Formula, Space group, Method, Result, lab value
alpha-MoCs2O4, -, r²SCAN, shear modulus 7.9 GPa; tensile modulus 21.2 GPa; negative ratio of transverse to axial strain 0.34; ρ_calc 4.35 g/cm3; bulk modulus (K) 21.7 GPa; elastic anisotropy (universal index) 1.6, "density = 4.38 g/cm³ (orthorhombic, 298 K)"
Pt2Rh2Zr7, "Imm2, orthorhombic", r²SCAN, interband imaginary permittivity ε″ at 3 eV 13; interband imaginary permittivity ε″ at 5 eV 11, -
NiTa5, "C2/m, monoclinic", r²SCAN, unscreened free-carrier plasma energy ħω_p 4.78 eV; unscreened plasma energy (minimum over polarisation directions) 3.68 eV; lowest volume plasmon energy Ep 21.47 eV; localised surface plasmon Q factor (−ε1/ε2) for 633 nm light 0.32; solar absorptivity of the opaque material 34 %; visible light transmittance of a 10 nm film 18 %, -
BaCaPt2Zn2, P-3m1, r²SCAN, Pt–Zn nearest-neighbor distance 2.55 Å; Ca–Zn nearest-neighbor distance 3.07 Å; Ba–Pt nearest-neighbor distance 3.46 Å, -
AlZn2Au2, "Cmc2_1, orthorhombic", r²SCAN, Au–Al nearest-neighbor distance 2.57 Å; Au–Zn nearest-neighbor distance 2.63 Å, -
WMo3, Fm-3m, r²SCAN, unscreened free-carrier plasma energy ħω_p 7.39 eV; lowest volume plasmon energy Ep 10.89 eV; solar absorptivity of the opaque material 35 %; visible light transmittance of a 10 nm film 15 %; average imaginary part of the interband relative permittivity (800–2500 nm) 24, -
C12H11Cl2HgNOS, P-1, r²SCAN+rVV10, conduction-band effective mass at 21° from [110] 1.4 m₀; conduction-band effective mass at 26° from [1−10] 2.0 m₀; conduction-band effective mass at 15° from [011] 4.6 m₀, -
BiPd3, "P6_3/mmc, hexagonal", r²SCAN, volume-normalised absorption cross-section of a small spherical particle in water over 400–700 nm 16 μm²/μm³; volume-normalised absorption cross-section of a small spherical particle in water over 700–1350 nm 4.2 μm²/μm³, -
BaHgMnBr4, P21/m, HSE, computed direct gap Eg^dir 3.88 eV; computed Eg^SOC 3.75 eV, -
Pt3Cu, Cmmm, r²SCAN, Re εr at 633 nm wavelength -19; absorptive part ε2 of the complex permittivity for 633 nm light 19, -
LaHfIr2Zn, I-4m2, r²SCAN, partial DOS of La 5d states at EF per eV and La atom 0.58; partial DOS of La 4f states at EF per eV and La atom 0.074; partial DOS of Hf 5d states at EF per eV and Hf atom 0.68; partial DOS of Ir 5d states at EF per eV and Ir atom 0.25; partial DOS of Zn 3d states at EF per eV and Zn atom 0.012, -
AgGdRaTe3, "Cmcm, orthorhombic", r²SCAN+rVV10, effective electron mass in the a direction 0.29 m₀; electron effective mass along b 0.94 m₀; effective mass of electrons along the crystallographic c axis 2.3 m₀, -